{"formula": "clean monoclinic ZrO2(-111) surface", "case": "O atom (in OH; bonded to H, and to Zr of the surface; accepting an H bond from O) of reacted H2O (split into OH (on Zr) and H (on O)), coverage 0.75 per nm²", "xc": "HSE06 ΔSCF on r²SCAN+rVV10 geometries", "remark": "its lab check passed, but had no case like this; other products may be lower", "O 1s XPS binding energy referred to the vacuum level of the surface before adsorption and calibrated to a single measured peak [eV]": 535.84, "O 1s core-level shift with respect to the substrate line [eV]": 0.66}
{"formula": "amorphous In-Zn oxide (In:Zn = 1:1)", "case": "O atom (neighbours Zn at 1.94 Å (which has 4 O), Zn at 1.97 Å (4 O), In at 2.13 Å (6 O); 2.43 Å from the defect) at an O vacancy (charge +2; the missing O was bonded to 4 In; nearest metals In at 2.1 Å, In at 2.3 Å, In at 2.3 Å, In at 2.6 Å and Zn at 3.0 Å), 1 eV broadening, energy scale calibrated to ZnO's measured peak", "xc": "r²SCAN with a full core hole", "remark": "such values missed their lab check; a learned potential made the glass", "O K-edge absorption onset at a cross section of 0.25 Mb [eV]": 531.12, "centre of gravity of the oxygen K-edge X-ray absorption spectrum over 528–548 eV [eV]": 538.18, "O K-edge XAS peak position (1st of 3 peaks) [eV]": 533.4, "energy of the 2nd of 3 peaks in the O K-edge XANES [eV]": 535.3, "energy position of peak 3 of 3 in the O K-edge absorption spectrum [eV]": 537.7}
{"formula": "wurtzite-structure AlN with 16.7% of its cation sites occupied by B", "case": "(0001) film at -2% biaxial strain, one quasi-random Al40B8N48 cell", "xc": "DFT (PBEsol)", "remark": "the same calculation in r2SCAN+rVV10 missed its lab check; linear only in small strains; functionals disagree widely", "kt2 (electromechanical coupling) [%]": 1.0}
{"formula": "gaseous Ru(CO)3(OH2)⁻", "case": "doublet, in loosely held pieces, anion of: aquatricarbonylruthenium", "xc": "ωB97X-D3(BJ)", "minimum Ru-C distance [angstrom]": 1.837}
{"formula": "Ag", "sg": "Fm-3m", "case": "free-standing 1.06 nm diameter [100] nanowire, 21 atoms per repeat, 300 K, current along the wire", "xc": "PBEsol on rescaled r²SCAN geometries", "remark": "not checked against measurements", "G_ball [G₀]": 9.90, "ballistic electrical conductance divided by cross-section area [×10¹⁵ S/m²]": 0.889, "ballistic G/A as a fraction of the bulk value": 1.02, "fraction of bulk conductivity at the same constant scattering time": 0.800}
{"formula": "Ba-site-substituted BaZrO3 in the perovskite structure (6 Ca per 8 f.u.)", "case": "one quasi-random cell, stress-free, space group P42mc, pseudocubic axes a ≤ b ≤ c", "xc": "DFT-LDA", "remark": "the same calculation in r2SCAN+rVV10 missed its lab check; the perovskite cell's tilts and polarity may come from its cation order; the cell is polar, so this may be a frozen ferroelectric's response", "soft TO mode frequency for E ∥ a [cm^-1]": 131, "soft-mode frequency ωs in the b direction [cm^-1]": 41, "soft-mode frequency along the c axis [cm^-1]": 41, "proportion of the ionic dielectric response along a arising from the soft phonon": 0.15, "soft-mode fraction of the ionic dielectric tensor component ε_ion,bb": 0.47, "soft-mode fraction of the ionic dielectric constant along c": 0.47}
{"formula": "an N dangling bond (backed by two Si) near the interface of Si2N2O on Si(001)", "case": "4.7 Å into the amorphous Si2N2O from interface 2, total charge 0, reaction: N-H + H′2 → N-H′ + HH′", "xc": "DFT (r2SCAN)", "remark": "one path at one site in one model; only H's modes are counted; not checked against measurements", "vibrational zero-point term in the forward activation barrier for ¹H [eV]": -0.079, "zero-point correction to the forward migration or reaction barrier for ²H [eV]": -0.056, "zero-point vibrational energy correction to the reverse activation barrier, ordinary hydrogen (¹H) [eV]": -0.081, "zero-point vibrational energy correction to the reverse activation barrier, deuterium isotope [eV]": -0.057, "zero-point energy correction to the reaction energy, with hydrogen [eV]": 0.002, "ZPE(final state) − ZPE(initial state), D isotope [eV]": 0.001}
{"formula": "polar orthorhombic (Pca21) Hf0.5Zr0.5O2 with Sc on 6.25% of the cation sites and compensating vacancies on 1.56% of the O sites", "case": "(001) film at -3% biaxial strain, one quasi-random Hf15Zr15Sc2O63 cell, uniform polarization reversal with oxygen crossing the cation planes, through Pbcm", "xc": "HSE06 on r²SCAN+rVV10 geometries", "remark": "not checked against measurements", "energy barrier for polarization reversal [meV per formula unit]": 126.2}
{"formula": "clean Si–Co–Si-terminated CoSi2(111)", "case": "etch step HF(g) → F (on 1 Si) + H (on 1 Co and 1 Si) (HF breaking its H-F bond), 1.10 nm² cell", "xc": "rev-vdW-DF2//r²SCAN+rVV10", "remark": "not checked against measurements", "binding energy of the reactant on the surface before reaction (negative if bound) [eV]": -0.22, "ΔE from the separated reactants to the product [eV]": -1.56}
{"formula": "rutile SnO2", "case": "substitutional Li impurity at the Sn site, charge -3, no free-carrier scattering, averaged over directions", "xc": "PBEsol (partly with r²SCAN force constants) + T-matrix and Boltzmann transport", "remark": "the same calculation in r2SCAN missed its lab check on dopants that give free carriers; the defect's scattering is probably a little low", "lattice thermal conductivity at 300 K for a defect concentration of 1 × 10¹⁷ cm⁻³ [W m⁻¹ K⁻¹]": 38.3, "κ_lat(300 K) at a defect concentration of 1×10¹⁸ cm⁻³ [W m⁻¹ K⁻¹]": 38.1, "κ_lat(300 K) at a defect concentration of 1×10¹⁹ cm⁻³ [W m⁻¹ K⁻¹]": 35.9, "lattice thermal conductivity at 300 K for a defect concentration of 1 × 10²⁰ cm⁻³ [W m⁻¹ K⁻¹]": 25.0, "lattice thermal conductivity at 300 K for a defect concentration of 1 × 10²¹ cm⁻³ [W m⁻¹ K⁻¹]": 10.5}
{"formula": "amorphous HfO2 between Ru(0001) electrodes", "case": "O atom (bonded to 4 Hf at 2.05 to 2.69 Å; 2.1 Å from the defect's centre; 3.4 Å into the amorphous HfO2 from the electrode's outer plane) at an O vacancy (2.2 Å into the amorphous HfO2 from the electrode's outer plane) in a stack", "xc": "DFT (r2SCAN)", "remark": "one small model of the interface; the stack has a lower, rebuilt form; includes a wider rearrangement of the stack", "ground-state QTAIM charge of O [e]": -1.36, "electron gain on the core-hole atom in bands within about 1 eV of the Fermi level": 0.00}
{"formula": "O at the Σ9 (221)[1-10] symmetric tilt grain boundary in fcc Ir", "case": "most stable interstitial site, one solute atom per 0.89 nm²", "xc": "DFT (r2SCAN)", "remark": "this method missed its lab check", "dopant or impurity segregation energy, bulk Ir substitutional site as zero (negative if trapped) [eV]": -0.74}